When monoclinic AcScGeO5 (space group #15) is calculated with r2SCAN shifted to the HSE06 gap, the n∞ is 1.89, the high-frequency dielectric constant ε∞ is 3.56, the refractive index n (λ = 589 nm) is 1.92, the optical birefringence (λ → ∞) is 0.074, the birefringence at a wavelength of 589 nm is 0.080 and the Abbe no. is 46.
We ran r2SCAN+rVV10 shifted to the HSE06 gap on K3Sr2PaTe6 (space group C2/m) and found that its n∞ is 2.33, its high-frequency dielectric constant ε∞ is 5.41, its refractive index n (λ = 589 nm) is 2.60, its optical birefringence (λ → ∞) is 0.081, its birefringence at a wavelength of 589 nm is 0.144 and its direct absorption edge (α = 1 μm⁻¹) is 2.55 eV.
We ran r2SCAN+rVV10 shifted to the HSE06 gap on monoclinic C4H6O7Sr (space group #4) and found that its n∞ is 1.58, its high-frequency dielectric constant ε∞ is 2.50, its refractive index n (λ = 589 nm) is 1.59, its optical birefringence (λ → ∞) is 0.016, its birefringence at a wavelength of 589 nm is 0.016 and its Abbe no. is 65.
We ran r2SCAN+rVV10 shifted to the HSE06 gap on triclinic TlHgF6 (space group #2) and found that its n∞ is 1.91, its high-frequency dielectric constant ε∞ is 3.64, its refractive index n (λ = 589 nm) is 2.40, its optical birefringence (λ → ∞) is 0.347, its birefringence at a wavelength of 589 nm is 1.284 and its direct absorption edge (α = 1 μm⁻¹) is 2.02 eV.